Calculated properties

monoclinic Mg$_{4}$Zn$_{2}$S$_{3}$Te$_{3}$ [Cm] / r²SCAN+rVV10+SOC (remark: doubtful: it includes the strain energy of another functional's geometry) / Mg$_{2}$STe–Zn$_{2}$STe mixing energy (P3m1 endmembers as reference) 9.336 meV per atom